First-principles data

Task: estimate the HSE06 result for a neutral La vacancy (next to 12 Cu and 4 La) in La3Cu8Zn (space group P3m1) (36-atom cell).
Answer: mean density of states in a window of roughly ±0.4 eV centred on E_F 0.426 states/eV per atom

Task: estimate the rev-vdW-DF2 result for a neutral vacant Li site (Va_{Li}) in HfLi2Br6 (space group P-31m, #162) (relative to the pure elements, supercell of 27 atoms).
Answer: defect formation enthalpy ΔH_f 4.1 eV